DFT results

Calculations on holes in the valence band of triclinic ZnAl₂SeS₃ in P1 with r²SCAN + spin-orbit coupling yield a maximum PF/τ at room temperature of 19 ×10¹⁰ W/(m K² s), a maximum PF/τ at 600 K of 35 ×10¹⁰ W/(m K² s) and a maximum PF/τ at 900 K of 42 ×10¹⁰ W/(m K² s). With r²SCAN+rVV10, we obtain for cubic magnesium chromium telluride (MgCr₂Te₄) in Fd3̄m (at T = 300 K) an upper cut-off frequency enclosing 50% of the integrated spectral thermal conductivity κ(ω) for 100 nm grains of 48 cm^-1 and an upper cut-off frequency enclosing 90% of the integrated spectral thermal conductivity κ(ω) for 100 nm grains of 89 cm^-1. With r²SCAN+rVV10, we obtain for Mn2VS6 in C2/m (at 300 K) a Λ_median of heat-carrying phonons of 51 nm, a median group speed of heat-conducting phonon modes of 2.9 km s⁻¹ and a median phonon scattering time for heat-carrying modes of 17 ps. Calculations on orthorhombic cesium difluorophosphate in Pnma with r²SCAN (remark: without LO-TO splitting) yield a top zone-centre optical mode of 1317 cm^-1. Calculations on hexagonal copper gold aluminum oxide (CuAuAl₂O₄) in P6̄m2 (at T = 600 K) with r²SCAN yield an upper cut-off frequency enclosing 50% of the integrated spectral thermal conductivity κ(ω) for 100 nm grains of 220 cm^-1 and an upper cut-off frequency enclosing 90% of the integrated spectral thermal conductivity κ(ω) for 100 nm grains of 438 cm^-1. Calculations on monoclinic Ca₂N₂F in C2/c with r²SCAN + spin-orbit coupling (remark: The undoped crystal's own electrons and holes change the coefficient by 10 μV/K or more up to 10²¹ per cm³ at 300 K, up to 10²¹ at 600 K and up to 10²¹ at 900 K, and the second set's often at heavier doping and lower temperature too. Those values, of which some even have their sign reversed, hang on the overlap, and on giving electrons and holes the same relaxation time. r2SCAN can close a real gap. HSE06 gives these bands no gap) yield an intrinsic carrier density at room temperature of 3.1e+21 per cm³, an intrinsic carrier density at 600 K of 3.1e+21 per cm³ and an intrinsic carrier density at 900 K of 3.1e+21 per cm³. Calculations on hexagonal intermetallic La₅Sn₃ in P6₃/mcm with r²SCAN yield a frequency-pressure slope of the highest phonon mode of 3.9 cm-1/GPa, a mode Grüneisen parameter γ of the highest optical phonon of 1.30, a lowest mode Grüneisen constant from 50 cm-1 upwards of -1.3 and a bulk modulus (K) of 47 GPa. With HSE06 + spin-orbit coupling, we obtain for electrons in SrB6 in Pm-3m a 900 K Seebeck coefficient when doped to 1e+18 carriers per cubic centimeter of -47 μV K⁻¹, a 900 K Seebeck coefficient when doped to 1e+19 carriers per cubic centimeter of -215 μV K⁻¹ and a 900 K Seebeck coefficient when doped to 1e+20 carriers per cubic centimeter of -177 μV K⁻¹. With r²SCAN, we obtain for monoclinic K₂(OH)Br in P2₁/m a static dielectric constant ε0 of 5.7. Calculations on orthorhombic indium molybdate with r²SCAN (remark: has imaginary modes) yield a static dielectric constant ε0 of 6.3. Calculations on K2BaMnV2O8 in P-3m1 with r²SCAN+U yield a magnetic moment of 0.36 μ_B/atom. With HSE06 + spin-orbit coupling, we obtain for monoclinic osmium digermanide in C2/m an undoped electrical conductivity over relaxation time along the best-conducting direction at room temperature of 0.12 ×10¹⁸ per Ω m s, an undoped electrical conductivity over relaxation time along the best-conducting direction at 600 K of 2.3 ×10¹⁸ per Ω m s, an undoped electrical conductivity over relaxation time along the best-conducting direction at 900 K of 7.8 ×10¹⁸ per Ω m s, a σ2/τ (undoped, 300 K) of 0.044 ×10¹⁸ per Ω m s, a σ2/τ (undoped, 600 K) of 0.95 ×10¹⁸ per Ω m s and a σ2/τ (undoped, 900 K) of 3.4 ×10¹⁸ per Ω m s. Calculations on holes in the valence band of pyrochlore yttrium zirconate with HSE06 + spin-orbit coupling yield a maximum PF/τ at room temperature of 41 ×10¹⁰ W/(m K² s), a maximum PF/τ at 600 K of 61 ×10¹⁰ W/(m K² s) and a maximum PF/τ at 900 K of 62 ×10¹⁰ W/(m K² s). With r²SCAN, we obtain for Ba2Ag(BO3)2 in C2/m a volume of 14.3 Å³ per atom. With r²SCAN, we obtain for orthorhombic cesium dihydrogen arsenate a maximum longitudinal piezoelectric coefficient e33* of 0.04 C m⁻², a maximum longitudinal piezoelectric strain constant of 2.7 pC/N, a magnitude of the hydrostatic piezoelectric coefficient dh of 1.7 pC/N, a largest longitudinal open-circuit electric field per unit uniaxial stress of 49.9 mV m/N, a largest squared electromechanical coupling coefficient for thickness vibration of 0.1 % and a largest thickness-shear coupling k² of 0.7 %. Calculations on tetragonal samarium copper antimonide (SmCuSb₂) in P4/nmm with r²SCAN yield a Fermi-surface rms of the electron group velocity of 0.86 ×10⁶ m/s, an ω_log of 9.7 meV, a ħω̄_2 of 12 meV, an electron-phonon coupling constant λ times mean square phonon energy of 61 meV², a median phonon energy weighted by α²F(ω)/ω of 12 meV and an energy of the highest-frequency phonon mode of 22 meV.